Computed values

With HSE06@PBE, we obtain for a nanosheet of ordered HfS1.5Se0.5 (+0.75% uniaxial strain in its plane, at right angles to a shortest lattice vector) a calculated energy gap of 1.82 eV.
Calculations on ordered InP0.25As0.5Sb0.25 [Cm, No. 8] (-2.25% biaxial strain in the (001) plane, other dimensions held) with LAK yield a calculated energy gap of 0.46 eV.
With DFT (PBE), we obtain for hexagonal WN [P-6m2, No. 187] (+1.5% uniaxial strain along [11-20], other dimensions held) a calculated energy gap of 0.00 eV.
With HSE06@PBE, we obtain for ordered In0.25Ga0.75BO3 [R32, No. 155] a calculated energy gap of 4.08 eV.
Calculations on FeLiAs [P4/nmm, No. 129] (on the lattice of LiFeP) with DFT (r2SCAN) yield a calculated energy gap of 0.00 eV.
With SCAN, we obtain for In3SbSeTe5 [Cm, No. 8] a calculated energy gap of 0.00 eV.
With DFT (PBE), we obtain for NbCrS4 [P-6m2, No. 187] (+2.4% biaxial strain in the (0001) plane, other dimensions held) (remark: doubtful) a calculated energy gap of 0.00 eV.
With HSE06@PBE, we obtain for Ge2BiSbS5 [Cm] (-1.5% uniaxial strain along [001], other dimensions held) a calculated energy gap of 0.59 eV.